Simulation summary

At the transition-state theory with Eckart tunneling on PW6B95-D3(BJ)//ωB97X-D3(BJ) level, the gas-phase reaction MoH2Cp2 + Si(OCH3)(OSiH3)3 → MoH(OSi(OSiH3)3)Cp2 + CH4 (second reactant: a molecular model of a methoxy group; surface modeled: silica) (remark: not checked against measurements) shows a log10 of the bimolecular rate constant in cm³/(molecule·s) at 100 °C (high-pressure limit) of -53.2, a log10 of the bimolecular rate constant in cm³/(molecule·s) at 200 °C (high-pressure limit) of -45.6, a log10 of the bimolecular rate constant in cm³/(molecule·s) at 300 °C (high-pressure limit) of -40.6 and a log10 of the bimolecular rate constant in cm³/(molecule·s) at 400 °C (high-pressure limit) of -37.0.

At the transition-state theory with Eckart tunneling on PBE0-D3(BJ)//ωB97X-D3(BJ) level, the gas-phase ligand exchange SnHCl3 + SiH4 → SnH2Cl2 + SiH3Cl (remark: not checked against measurements) shows a log10 of the bimolecular rate constant in cm³/(molecule·s) at 100 °C (high-pressure limit) of -31.2, a log10 of the bimolecular rate constant in cm³/(molecule·s) at 200 °C (high-pressure limit) of -27.3, a log10 of the bimolecular rate constant in cm³/(molecule·s) at 300 °C (high-pressure limit) of -24.8 and a log10 of the bimolecular rate constant in cm³/(molecule·s) at 400 °C (high-pressure limit) of -23.0.

According to transition-state theory with Eckart tunneling on ωB97M-V//ωB97X-D3(BJ), gas-phase ligand exchange between AlH(CH<sub>3</sub>)<sub>2</sub> and SiH<sub>4</sub> to form AlH<sub>2</sub>(CH<sub>3</sub>) and SiH<sub>3</sub>CH<sub>3</sub> (remark: not checked against measurements) has a log10 of the bimolecular rate constant in cm³/(molecule·s) at 100 °C (high-pressure limit) of -27.5, a log10 of the bimolecular rate constant in cm³/(molecule·s) at 200 °C (high-pressure limit) of -24.6, a log10 of the bimolecular rate constant in cm³/(molecule·s) at 300 °C (high-pressure limit) of -22.7 and a log10 of the bimolecular rate constant in cm³/(molecule·s) at 400 °C (high-pressure limit) of -21.3.

According to transition-state theory with Eckart tunneling on ωB97M-V//ωB97X-D3(BJ), the gas-phase conversion of Hf(OH)<sub>3</sub>I to Hf(OH)<sub>4</sub> via protonolysis by H<sub>2</sub>O with release of HI (remark: this method missed its lab check on rates) has a log10 of the bimolecular rate constant in cm³/(molecule·s) at 100 °C (high-pressure limit) of -16.6, a log10 of the bimolecular rate constant in cm³/(molecule·s) at 200 °C (high-pressure limit) of -15.9, a log10 of the bimolecular rate constant in cm³/(molecule·s) at 300 °C (high-pressure limit) of -15.4 and a log10 of the bimolecular rate constant in cm³/(molecule·s) at 400 °C (high-pressure limit) of -15.0.

According to transition-state theory with Eckart tunneling on r²SCAN-D4//ωB97X-D3(BJ), the gas-phase conversion of WO(CH<sub>3</sub>O)<sub>2</sub>Cl<sub>2</sub> to WO(CH<sub>3</sub>O)<sub>3</sub>Cl via protonolysis by CH<sub>3</sub>OH with release of HCl (remark: the same calculation in ωB97M-V missed its lab check on rates; overstated, as the saddle lies below the reactants) has a log10 of the bimolecular rate constant in cm³/(molecule·s) at 100 °C (high-pressure limit) of -12.4, a log10 of the bimolecular rate constant in cm³/(molecule·s) at 200 °C (high-pressure limit) of -12.8, a log10 of the bimolecular rate constant in cm³/(molecule·s) at 300 °C (high-pressure limit) of -13.1 and a log10 of the bimolecular rate constant in cm³/(molecule·s) at 400 °C (high-pressure limit) of -13.2.

At the transition-state theory with Eckart tunneling on PW6B95-D3(BJ)//ωB97X-D3(BJ) level, the gas-phase ligand exchange InCl3 + GeH4 → InHCl2 + GeH3Cl (remark: not checked against measurements) shows a log10 of the bimolecular rate constant in cm³/(molecule·s) at 100 °C (high-pressure limit) of -24.2, a log10 of the bimolecular rate constant in cm³/(molecule·s) at 200 °C (high-pressure limit) of -21.7, a log10 of the bimolecular rate constant in cm³/(molecule·s) at 300 °C (high-pressure limit) of -20.1 and a log10 of the bimolecular rate constant in cm³/(molecule·s) at 400 °C (high-pressure limit) of -19.0.

According to transition-state theory with Eckart tunneling on CCSD(T)//ωB97X-D3(BJ), gas-phase ligand exchange between WO₂Cl₂ and SiH₂Cl₂ to form WH(O)₂Cl and SiHCl₃ (remark: not checked against measurements; its basis overbinds saddles with such heavy atoms, so the barrier is probably too low) has a log10 of the bimolecular rate constant in cm³/(molecule·s) at 100 °C (high-pressure limit) of -29.8, a log10 of the bimolecular rate constant in cm³/(molecule·s) at 200 °C (high-pressure limit) of -26.7, a log10 of the bimolecular rate constant in cm³/(molecule·s) at 300 °C (high-pressure limit) of -24.7 and a log10 of the bimolecular rate constant in cm³/(molecule·s) at 400 °C (high-pressure limit) of -23.2.

At the transition-state theory with Eckart tunneling on PW6B95-D3(BJ)//ωB97X-D3(BJ) level, the gas-phase protolysis In(CH3)3 + (CH3)3CNH2 → In((CH3)3CNH)(CH3)2 + CH4 (remark: the same calculation in ωB97M-V missed its lab check on rates) shows a log10 of the bimolecular rate constant in cm³/(molecule·s) at 100 °C (high-pressure limit) of -24.4, a log10 of the bimolecular rate constant in cm³/(molecule·s) at 200 °C (high-pressure limit) of -22.7, a log10 of the bimolecular rate constant in cm³/(molecule·s) at 300 °C (high-pressure limit) of -21.5 and a log10 of the bimolecular rate constant in cm³/(molecule·s) at 400 °C (high-pressure limit) of -20.6.

According to transition-state theory with Eckart tunneling on ωB97M-V//ωB97X-D3(BJ), the gas-phase conversion of W(CH<sub>3</sub>)<sub>6</sub> to W(NH<sub>2</sub>NH)(CH<sub>3</sub>)<sub>5</sub> via protonolysis by N<sub>2</sub>H<sub>4</sub> with release of CH<sub>4</sub> (remark: this method missed its lab check on rates) has a log10 of the bimolecular rate constant in cm³/(molecule·s) at 100 °C (high-pressure limit) of -24.1, a log10 of the bimolecular rate constant in cm³/(molecule·s) at 200 °C (high-pressure limit) of -22.5, a log10 of the bimolecular rate constant in cm³/(molecule·s) at 300 °C (high-pressure limit) of -21.4 and a log10 of the bimolecular rate constant in cm³/(molecule·s) at 400 °C (high-pressure limit) of -20.6.

At the transition-state theory with Eckart tunneling on CCSD(T)//ωB97X-D3(BJ) level, the gas-phase conversion of RuOF<sub>4</sub> to RuOF<sub>3</sub>I via protonolysis by HI with release of HF (remark: the same calculation in ωB97M-V missed its lab check on rates; part of the path wasn't followed, so the barrier may be higher; its basis overbinds saddles with such heavy atoms, so the barrier is probably too low) shows a log10 of the bimolecular rate constant in cm³/(molecule·s) at 100 °C (high-pressure limit) of -18.0, a log10 of the bimolecular rate constant in cm³/(molecule·s) at 200 °C (high-pressure limit) of -16.9, a log10 of the bimolecular rate constant in cm³/(molecule·s) at 300 °C (high-pressure limit) of -16.2 and a log10 of the bimolecular rate constant in cm³/(molecule·s) at 400 °C (high-pressure limit) of -15.6.

According to transition-state theory with Eckart tunneling on PW6B95-D3(BJ)//ωB97X-D3(BJ) (ωB97X-V for some structures), the gas-phase ligand exchange MoF6 + Ga(CH3)3 → Mo(CH3)F5 + Ga(CH3)2F (remark: not checked against measurements) has a log10 of the bimolecular rate constant in cm³/(molecule·s) at 100 °C (high-pressure limit) of -18.8, a log10 of the bimolecular rate constant in cm³/(molecule·s) at 200 °C (high-pressure limit) of -18.0, a log10 of the bimolecular rate constant in cm³/(molecule·s) at 300 °C (high-pressure limit) of -17.4 and a log10 of the bimolecular rate constant in cm³/(molecule·s) at 400 °C (high-pressure limit) of -17.0.

At the transition-state theory with Eckart tunneling on r²SCAN-D4//ωB97X-D3(BJ) level, the gas-phase conversion of Ta(CH<sub>3</sub>)<sub>3</sub>Cl<sub>2</sub> to Ta(CH<sub>3</sub>)<sub>3</sub>(PH<sub>2</sub>)Cl via protonolysis by PH<sub>3</sub> with release of HCl (remark: the same calculation in ωB97M-V missed its lab check on rates) shows a log10 of the bimolecular rate constant in cm³/(molecule·s) at 100 °C (high-pressure limit) of -32.7, a log10 of the bimolecular rate constant in cm³/(molecule·s) at 200 °C (high-pressure limit) of -28.6, a log10 of the bimolecular rate constant in cm³/(molecule·s) at 300 °C (high-pressure limit) of -25.9 and a log10 of the bimolecular rate constant in cm³/(molecule·s) at 400 °C (high-pressure limit) of -23.9.

At the transition-state theory with Eckart tunneling on ωB97M-V//ωB97X-D3(BJ) level, the gas-phase ligand exchange Rh(hfac)(CO)2 + SiH(CH3)3 → RhH(CO)2 + Si(CH3)3(OC(CF3)(CHC(CF3)(O))) (hfac: hexafluoroacetylacetonate) (remark: not checked against measurements) shows a log10 of the bimolecular rate constant in cm³/(molecule·s) at 100 °C (high-pressure limit) of -28.1, a log10 of the bimolecular rate constant in cm³/(molecule·s) at 200 °C (high-pressure limit) of -25.4, a log10 of the bimolecular rate constant in cm³/(molecule·s) at 300 °C (high-pressure limit) of -23.6 and a log10 of the bimolecular rate constant in cm³/(molecule·s) at 400 °C (high-pressure limit) of -22.4.

At the transition-state theory with Eckart tunneling on CCSD(T)//ωB97X-D3(BJ) level, the gas-phase conversion of VCl<sub>4</sub> to VCl<sub>3</sub>I via protonolysis by HI with release of HCl (remark: the same calculation in ωB97M-V missed its lab check on rates; its basis overbinds saddles with such heavy atoms, so the barrier is probably too low) shows a log10 of the bimolecular rate constant in cm³/(molecule·s) at 100 °C (high-pressure limit) of -22.6, a log10 of the bimolecular rate constant in cm³/(molecule·s) at 200 °C (high-pressure limit) of -20.5, a log10 of the bimolecular rate constant in cm³/(molecule·s) at 300 °C (high-pressure limit) of -19.1 and a log10 of the bimolecular rate constant in cm³/(molecule·s) at 400 °C (high-pressure limit) of -18.1.

At the transition-state theory with Eckart tunneling on PW6B95-D3(BJ)//ωB97X-D3(BJ) level, the gas-phase abstraction Ti(CH3)2Cp2 + Cl → Ti(CH2)(CH3)Cp2 + HCl (remark: not checked against measurements; in ωB97M-V at 300 °C it's limited by collisions, so only an upper bound; overstated, as the saddle lies below the reactants) shows a log10 of the bimolecular rate constant in cm³/(molecule·s) at 100 °C (high-pressure limit) of -9.4, a log10 of the bimolecular rate constant in cm³/(molecule·s) at 200 °C (high-pressure limit) of -9.3, a log10 of the bimolecular rate constant in cm³/(molecule·s) at 300 °C (high-pressure limit) of -9.3 and a log10 of the bimolecular rate constant in cm³/(molecule·s) at 400 °C (high-pressure limit) of -9.3.

At the transition-state theory with Eckart tunneling on ωB97M-V//ωB97X-D3(BJ) level, the gas-phase ligand exchange NbF5 + In(CH3)3 → Nb(CH3)F4 + In(CH3)2F (remark: not checked against measurements; in ωB97M-V at 300 °C it's limited by the products' separation, so only an upper bound; overstated, as the saddle lies below the reactants) shows a log10 of the bimolecular rate constant in cm³/(molecule·s) at 100 °C (high-pressure limit) of -14.7, a log10 of the bimolecular rate constant in cm³/(molecule·s) at 200 °C (high-pressure limit) of -13.5, a log10 of the bimolecular rate constant in cm³/(molecule·s) at 300 °C (high-pressure limit) of -12.7 and a log10 of the bimolecular rate constant in cm³/(molecule·s) at 400 °C (high-pressure limit) of -12.3.

At the transition-state theory with Eckart tunneling on r²SCAN-D4//ωB97X-D3(BJ) level, gas-phase ligand exchange between SiBr<sub>4</sub> and Ga(CH<sub>3</sub>)<sub>3</sub> to form SiBr<sub>3</sub>CH<sub>3</sub> and Ga(CH<sub>3</sub>)<sub>2</sub>Br (remark: not checked against measurements) shows a log10 of the bimolecular rate constant in cm³/(molecule·s) at 100 °C (high-pressure limit) of -29.9, a log10 of the bimolecular rate constant in cm³/(molecule·s) at 200 °C (high-pressure limit) of -26.8, a log10 of the bimolecular rate constant in cm³/(molecule·s) at 300 °C (high-pressure limit) of -24.7 and a log10 of the bimolecular rate constant in cm³/(molecule·s) at 400 °C (high-pressure limit) of -23.2.

According to transition-state theory with Eckart tunneling on ωB97M-V//ωB97X-D3(BJ), the gas-phase abstraction Ru(MeCp)2 + NH2 → Ru(cyclo[C(CH2)CHCHCHCH])(MeCp) + NH3 (remark: not checked against measurements) has a log10 of the bimolecular rate constant in cm³/(molecule·s) at 100 °C (high-pressure limit) of -16.6, a log10 of the bimolecular rate constant in cm³/(molecule·s) at 200 °C (high-pressure limit) of -16.0, a log10 of the bimolecular rate constant in cm³/(molecule·s) at 300 °C (high-pressure limit) of -15.5 and a log10 of the bimolecular rate constant in cm³/(molecule·s) at 400 °C (high-pressure limit) of -15.2.

At the transition-state theory with Eckart tunneling on CCSD(T)//ωB97X-D3(BJ) level, the gas-phase conversion of NbHF<sub>4</sub> to NbH<sub>2</sub>F<sub>3</sub> via protonolysis by H<sub>2</sub> with release of HF (remark: the same calculation in ωB97M-V missed its lab check on rates; its basis overbinds saddles with such heavy atoms, so the barrier is probably too low) shows a log10 of the bimolecular rate constant in cm³/(molecule·s) at 100 °C (high-pressure limit) of -33.0, a log10 of the bimolecular rate constant in cm³/(molecule·s) at 200 °C (high-pressure limit) of -28.5, a log10 of the bimolecular rate constant in cm³/(molecule·s) at 300 °C (high-pressure limit) of -25.6 and a log10 of the bimolecular rate constant in cm³/(molecule·s) at 400 °C (high-pressure limit) of -23.5.

According to transition-state theory with Eckart tunneling on CCSD(T)//ωB97X-D3(BJ), the gas-phase abstraction TiF4 + GeH3 → TiF3 + GeH3F (remark: not checked against measurements; its basis overbinds saddles with such heavy atoms, so the barrier is probably too low) has a log10 of the bimolecular rate constant in cm³/(molecule·s) at 100 °C (high-pressure limit) of -20.6, a log10 of the bimolecular rate constant in cm³/(molecule·s) at 200 °C (high-pressure limit) of -18.9, a log10 of the bimolecular rate constant in cm³/(molecule·s) at 300 °C (high-pressure limit) of -17.8 and a log10 of the bimolecular rate constant in cm³/(molecule·s) at 400 °C (high-pressure limit) of -17.0.

According to transition-state theory with Eckart tunneling on PBE0-D3(BJ)//ωB97X-D3(BJ), the gas-phase abstraction Ru(cod)(CO)3 + H → Ru(cyclo[CH2CH2CHCHCH2CHCHCH])(CO)3 + H2 (cod: 1,5-cyclooctadiene) (remark: not checked against measurements) has a log10 of the bimolecular rate constant in cm³/(molecule·s) at 100 °C (high-pressure limit) of -11.1, a log10 of the bimolecular rate constant in cm³/(molecule·s) at 200 °C (high-pressure limit) of -11.0, a log10 of the bimolecular rate constant in cm³/(molecule·s) at 300 °C (high-pressure limit) of -10.9 and a log10 of the bimolecular rate constant in cm³/(molecule·s) at 400 °C (high-pressure limit) of -10.8.

According to transition-state theory with Eckart tunneling on r²SCAN-D4//ωB97X-D3(BJ), the gas-phase reaction Hf(MeCp)2(CH3)2 + Si(OH)(CH3)(OSiH3)2 → Hf(OSi(CH3)(OSiH3)2)(MeCp)(CH3)2 + MeCpH (second reactant: a molecular model of a silanol beside a methyl; surface modeled: a low-k organosilicate; MeCpH: 1-methylcyclopentadiene) (remark: not checked against measurements; part of the path wasn't followed, so the barrier may be higher) has a log10 of the bimolecular rate constant in cm³/(molecule·s) at 100 °C (high-pressure limit) of -22.4, a log10 of the bimolecular rate constant in cm³/(molecule·s) at 200 °C (high-pressure limit) of -21.5, a log10 of the bimolecular rate constant in cm³/(molecule·s) at 300 °C (high-pressure limit) of -20.8 and a log10 of the bimolecular rate constant in cm³/(molecule·s) at 400 °C (high-pressure limit) of -20.3.

At the transition-state theory with Eckart tunneling on PW6B95-D3(BJ)//ωB97X-D3(BJ) level, the gas-phase protolysis SiHCl2F + HF → SiHClF2 + HCl (remark: the same calculation in ωB97M-V missed its lab check on rates) shows a log10 of the bimolecular rate constant in cm³/(molecule·s) at 100 °C (high-pressure limit) of -27.6, a log10 of the bimolecular rate constant in cm³/(molecule·s) at 200 °C (high-pressure limit) of -24.5, a log10 of the bimolecular rate constant in cm³/(molecule·s) at 300 °C (high-pressure limit) of -22.5 and a log10 of the bimolecular rate constant in cm³/(molecule·s) at 400 °C (high-pressure limit) of -21.1.

At the transition-state theory with Eckart tunneling on ωB97M-V//ωB97X-D3(BJ) level, the gas-phase oxidative addition W(CO)5 + HBr → WHBr(CO)5 (remark: this method missed its lab check on rates; in ωB97M-V at 300 °C it's limited by collisions, so only an upper bound; part of the path wasn't followed, so the barrier may be higher; overstated, as the saddle lies below the reactants; may be far slower at low pressure) shows a log10 of the bimolecular rate constant in cm³/(molecule·s) at 100 °C (high-pressure limit) of -9.6, a log10 of the bimolecular rate constant in cm³/(molecule·s) at 200 °C (high-pressure limit) of -9.5, a log10 of the bimolecular rate constant in cm³/(molecule·s) at 300 °C (high-pressure limit) of -9.5 and a log10 of the bimolecular rate constant in cm³/(molecule·s) at 400 °C (high-pressure limit) of -9.6.